DFT results

Task: estimate the r²SCAN result for Sc4AsSe2 (Cmcm, orthorhombic).
Answer: V/N 21 Å³/atom

Task: estimate the r²SCAN result for Y3Pd5 (Cmcm, orthorhombic).
Answer: V/N 20 Å³/atom

Q: What does HSE give for MgBe2Te3 (Cc)?
A: The V/N is 26 Å³/atom.

Task: estimate the r2SCAN+rVV10 result for AgSbTe (Pnma).
Answer: V/N 33 Å³/atom

Q: What does r2SCAN+rVV10 give for Sc2(SO4)2(SeO4) (Pc, monoclinic)?
A: The V/N is 14 Å³/atom.

Q: What does LDA give for LiTi3Te6 (P-31m, trigonal)?
A: The V/N is 24 Å³/atom.

Q: What does r²SCAN give for CaCu2In (Fm-3m, cubic)?
A: The V/N is 18 Å³/atom.

Q: What does r²SCAN give for Sr5CaO6 (C2/m, monoclinic)?
A: The V/N is 17 Å³/atom.